First-principles data

1. gas-phase ion-pair formation e⁻ + SiH(NHMe) → Si(NHMe)⁺ + H⁻ + e⁻: r2SCAN-D4//ωB97X-D3(BJ) (remark: not checked against measurements) thermochemical onset at 0 K 9.21 eV
2. fragmentation of gaseous CrO2(OH) into CrO2 and OH⁻ upon electron capture: ωB97M-V//ωB97X-D3(BJ) (remark: not checked against measurements; the double hybrid and the other functionals disagree) thermochemical onset at 0 K 2.14 eV
3. gas-phase DEA reaction WHF + e⁻ → WH + F⁻: ωB97M-V//ωB97X-D3(BJ) (remark: not checked against measurements) thermochemical onset at 0 K 2.38 eV
4. gas-phase reaction e + SnH2(OH)2 → SnH(OH)2 + H⁺ + 2e: ωB97M-V//ωB97X-D3(BJ) (remark: not checked against measurements) thermochemical onset at 0 K 16.53 eV
5. gas-phase dissociative ionization e⁻ + Al(tBu) → Al⁺ + tBu + 2 e⁻: B2GP-PLYP-D3(BJ)//ωB97X-D3(BJ) (remark: not checked against measurements) thermochemical onset at 0 K 8.32 eV
6. gas-phase ion-pair formation e⁻ + SiMe(OEt) → Si(OEt)⁺ + CH3⁻ + e⁻: B2GP-PLYP-D3(BJ)//ωB97X-D3(BJ) (remark: not checked against measurements) thermochemical onset at 0 K 9.13 eV
7. gas-phase dissociative ionization e⁻ + EtC≡CEt → CH3CH2CC⁺ (rearranged) + C2H5 + 2 e⁻, parent molecule: 3-hexyne: CCSD(T)//ωB97X-D3(BJ) thermochemical onset at 0 K 13.17 eV
8. H atom elimination from SiH3Cl upon gas-phase electron capture to leave the SiH2Cl⁻ anion: CCSD(T)//ωB97X-D3(BJ) (remark: not checked against measurements) thermochemical onset at 0 K 2.06 eV
9. gas-phase dissociative electron attachment e⁻ + AlEt3 → AlEt2 + C2H5⁻: CCSD(T)//ωB97X-D3(BJ) (remark: not checked against measurements) thermochemical onset at 0 K 3.51 eV
10. the gas-phase dissociative ionization e⁻ + MoSF4 → MoSF3 + F⁺ + 2 e⁻: ωB97M-V//ωB97X-D3(BJ) (remark: not checked against measurements) thermochemical onset at 0 K 21.72 eV
11. gas-phase electron–TaOBr2 collision process yielding the TaBr2⁺ fragment ion, a neutral O atom and 2 free electrons: CCSD(T)//ωB97X-D3(BJ) (remark: not checked against measurements) thermochemical onset at 0 K 15.82 eV
12. the gas-phase dissociative ionization e⁻ + SiCl3(OtBu) → SiCl2(OtBu)⁺ + Cl + 2 e⁻: ωB97M-V//ωB97X-D3(BJ) (remark: not checked against measurements) thermochemical onset at 0 K 11.72 eV
13. gas-phase reaction e + WH2Cl4 → WHCl4 + H⁺ + 2e: B2GP-PLYP-D3(BJ)//ωB97X-D3(BJ) (remark: not checked against measurements) thermochemical onset at 0 K 15.55 eV
14. gas-phase dissociative ionization e⁻ + GaCl(NMe2)2 → GaCl(NMe2)⁺ + NMe2 + 2 e⁻: r2SCAN-D4//ωB97X-D3(BJ) (remark: not checked against measurements) thermochemical onset at 0 K 10.15 eV
15. gas-phase reaction e + SiCl3(OH) → OH⁺ + SiCl3 + 2e: r2SCAN-D4//ωB97X-D3(BJ) (remark: not checked against measurements) thermochemical onset at 0 K 18.26 eV
16. the gas-phase dissociative electron attachment e⁻ + Mg(NH2) → Mg + NH2⁻: B2GP-PLYP-D3(BJ)//ωB97X-D3(BJ) (remark: not checked against measurements) thermochemical onset at 0 K 1.29 eV